Al3N4Y (No. 8), hafnium on the aluminum site, atomically ordered alloy, substitution at the 2a Wyckoff site, 4 neighbouring N atoms, average site–N distance 1.95 Å by DD-RSH-CAM (remark: this method missed its lab check on levels) -> PL FWHM (300 K, hole capture, initial charge 0) 0.63 eV
β-Si3N4 (P63/m), Re on Si's site by DD-RSH-CAM -> PL FWHM (300 K, hole capture, initial charge -1) 0.62 eV